## interstitial C near the interface of SiO2 on 4H-SiC(1-100), 0.9 Å into the 4H-SiC from interface 1, bonded to 3 C at charge +2, bonded to 3 C + 1 Si at charge -4
TASK results
remark: one site in one model; shallow levels aren't counted; includes a wider rearrangement of the stack; the defect moves or rebonds away from this site
lowest-formation-energy charge state with the Fermi level at the valence band edge of 4H-SiC: 2 e
lowest-formation-energy charge state at the 4H-SiC conduction band minimum: -4 e